First-principles data

AlB2-type ZrB2, point defect La_Zr, sublattice concentration 1/8 by LDA -> average DOS within approximately ±0.4 eV of the Fermi level 0.131 states/eV per atom
CaRhGe2 (space group C2/m, monoclinic), neutral point defect V_Ge (site 3 of 3), 32-atom supercell by HSE06 -> average DOS within approximately ±0.4 eV of the Fermi level 0.398 states/eV per atom
TiRuNiAl (space group F-43m) by HSE06 -> average DOS within approximately ±0.4 eV of the Fermi level 0.550 states/eV per atom
Hf5ZrRu6 (space group Cmmm, orthorhombic) by r²SCAN -> average DOS within approximately ±0.4 eV of the Fermi level 0.253 states/eV per atom
RhNi5In3Sn3 (space group Pmm2) by r²SCAN+rVV10 -> average DOS within approximately ±0.4 eV of the Fermi level 0.469 states/eV per atom
SrPt6Ga4 (space group P-6m2), neutral Ga vacancy (9-fold site), 33-atom cell by PBEsol -> average DOS within approximately ±0.4 eV of the Fermi level 0.298 states/eV per atom
Y2GaTe (space group C2/c, monoclinic) by r²SCAN+SOC -> average DOS within approximately ±0.4 eV of the Fermi level 0.544 states/eV per atom
ScIrO4 (space group P21/c, monoclinic) by PBEsol -> average DOS within approximately ±0.4 eV of the Fermi level 0.575 states/eV per atom, GH 68.93 GPa, VRH Young's modulus 184.4 GPa, Poisson's ratio (Voigt–Reuss–Hill average) 0.337, polycrystalline longitudinal elastic wave velocity vl 6.091 km/s, transverse elastic wave velocity in the polycrystal 3.017 km/s
CoCuInSb (space group Pmn21, orthorhombic) by r²SCAN -> average DOS within approximately ±0.4 eV of the Fermi level 0.489 states/eV per atom, GH 47.92 GPa, VRH Young's modulus 126.0 GPa, Poisson's ratio (Voigt–Reuss–Hill average) 0.314, polycrystalline longitudinal elastic wave velocity vl 4.441 km/s, transverse elastic wave velocity in the polycrystal 2.311 km/s
MnFe4B2P (space group Fmmm, orthorhombic), point defect Re_Mn, sublattice concentration 1/4 by PBEsol -> average DOS within approximately ±0.4 eV of the Fermi level 0.899 states/eV per atom, spin polarization ratio near the Fermi energy -21.09 %, total magnetization of the cell 29.08 μB, largest single-site spin moment (m_max) 1.952 μB
Ti3NbGe5Si3 (space group P2, monoclinic), point defect Zn_Ge (next to 4 Ge, 1 Nb, 5 Si and 4 Ti), sublattice concentration 1/15 by PBEsol -> average DOS within approximately ±0.4 eV of the Fermi level 0.357 states/eV per atom
ScIr3B2 (space group P6/mmm, hexagonal), point defect Mg_Sc, x_Mg = 25% by r²SCAN+SOC (remark: doubtful: the cells may differ in a second way, such as a distortion that only some of them made, so their differences needn't come from the stated change) -> average DOS within approximately ±0.4 eV of the Fermi level 0.262 states/eV per atom